Calculated properties

With r2SCAN+rVV10, we obtain for vacant O site near the boundary between non-crystalline HfO$_2$ and non-crystalline Al$_2$O$_3$ (0.9 Å into the amorphous Al2O3 from interface 1, total charge 0, reaction: the O vacancy + H2 → 2 H on its cations) (remark: one path at one site in one model; the products have a lower arrangement; not checked against measurements) an E$_{FS}$ relative to neutral site + H$_2$(g) of -0.48 eV.
With ωB97M-V without VV10//ωB97X-D3(BJ), we obtain for gaseous InHMe (name: hydrido(methyl)indium) (remark: not checked against measurements) a static electronic polarizability (α$_{xx}$ + α$_{yy}$ + α$_{zz}$)/3 of 9.48 Å3.
Calculations on the reaction N-H* + MoO2Cl2 → N-MoO2Cl* + HCl at a full inhibitor layer of 1,2-ethanedithiol (bound by ethanedithiol + NH2* → C2H5S2* + NH3; 3.4 per nm²) on amorphous Si$_3$N$_4$ with surface densities of 4.3 NH$_2$ and 4.3 NH per nm² (10 Pa gas pressure, 1.16 nm² cell) with transition-state theory on r2SCAN+rVV10 (remark: not checked against measurements; its edge-sharing tetrahedra may be unusually reactive; one patch of a glass that a learned potential made; the reference layer relaxed to a lower form; the slab has a lower form; with estimated vibrations) yield a log10(net TOF / s⁻¹) at 250 °C, without competing reactions of -7.5, a log10(net TOF / s⁻¹) at 400 °C, without competing reactions of -6.0 and a log10(net TOF / s⁻¹) at 550 °C, without competing reactions of -5.0.
With HSE06 hybrid DFT, we obtain for O adatom on a freestanding 1T-phase HfSe$_2$ monolayer a lowest-energy charge state for a mid-gap Fermi level of 0.00 e and an only thermodynamically stable charge state of 0.00 e.